Calculated properties

WNbTa<sub>2</sub>S<sub>6</sub> (space group No. 146) | DFT-HSE06 | average volume per atom: 17 Å³/atom
HfSc<sub>2</sub>Te<sub>4</sub> (space group No. 65) | r2SCAN+SOC | average volume per atom: 28 Å³/atom
ZnCuPdLa (space group No. 160) | optB88-vdW | average volume per atom: 21 Å³/atom
Lu<sub>3</sub>N<sub>2</sub> (space group No. 166) | DFT-PBEsol | average volume per atom: 16 Å³/atom